Computed values

## H interstitial in low-density amorphous InGaZnO4 (4.75 g/cm³), mean over sites
r2SCAN results
remark: a learned potential made the glass; not checked against measurements; the RPA puts such levels lower in energy
transition level below conduction band (+1/-1, counting only the hydride at -1): -0.73 eV